DFT results

[DFT-PBEsol] chromium(III) oxychloride (CrOCl), 2D sheet: magnetic moment per atom = 1.00 μB per atom
[HISS] Mo3Fe (space group Pm-3n): magnetic moment per atom = 0.74 μB per atom
[DFT-r2SCAN] SrMnSi (space group P4/nmm): magnetic moment per atom = 0.76 μB per atom
[mBEEF] trirutile Ta2VO6, -1% (100) biaxial strain (remark: not the ground state): magnetic moment per atom = 0.33 μB per atom
[DFT-HSE06] Ag2Sb2MnS6 (space group C2/m): magnetic moment per atom = 0.43 μB per atom
[AM05] FeNi7B4 (space group Cmm2), [001]–[010] shear strain: +4.5%: magnetic moment per atom = 0.15 μB per atom
[DFT-r2SCAN] Cr5Ir (space group P4/mmm), biaxially strained by +3% in the (001) plane, cell otherwise fixed (remark: doubtful): magnetic moment per atom = 0.47 μB per atom
[rSCAN] cobalt (Co) (space group Pm-3n): magnetic moment per atom = 1.86 μB per atom; vs experiment: Co (P63/mmc): saturation moment per atom = 1.72 μB (from saturation magnetisation)
[rev-vdW-DF2] H4CuO2F2 (space group C2/m): magnetic moment per atom = 0.11 μB per atom
[PBEsol+SOC] Fe3GaAl2 (space group P4/mmm) (remark: doubtful): magnetic moment per atom = 0.34 μB per atom
[MS-PBEl] Fe3CoPdMn (space group P3m1): magnetic moment per atom = 2.26 μB per atom
[r2SCAN+rVV10] MnVCl4I2 (space group C2/m): magnetic moment per atom = 0.75 μB per atom
[DFT-r2SCAN] Ti6Fe7 (space group R-3m) (remark: doubtful): magnetic moment per atom = 0.70 μB per atom
[DFT-r2SCAN] Mn4C3O (space group R-3m): magnetic moment per atom = 1.52 μB per atom
[HSE12s] Sr3MnFeO7 (space group Cmcm) (remark: not the ground state): magnetic moment per atom = 0.58 μB per atom
[PBEsol+SOC] DyCoGa5 (space group P4/mmm): magnetic moment per atom = 0.64 μB per atom
[DFT-PBEsol] USn (space group P4/mmm): magnetic moment per atom = 1.09 μB per atom
[MS2] barium cuprate (BaCuO2) (space group P4/nmm): magnetic moment per atom = 0.25 μB per atom
[DFT-HSE06] MoCo (space group R-3m) (remark: not the ground state): magnetic moment per atom = 0.96 μB per atom
[WC] Co3Ni4 (space group R3): magnetic moment per atom = 1.06 μB per atom
[PBEsol+SOC] V2Cu3Ni3 (space group Pmmm), +3.6% strain applied along the [010] axis: magnetic moment per atom = 0.63 μB per atom
[DFT-HSE06] gadolinium trihydride (GdH3) (space group P63/mmc): magnetic moment per atom = 1.75 μB per atom
[mBEEF] TaNiCo4 (space group F-43m): magnetic moment per atom = 0.93 μB per atom
[vdW-DF] CrMn2I6 (space group C2/m), biaxially strained by +1% in the (001) plane, cell otherwise fixed: magnetic moment per atom = 1.56 μB per atom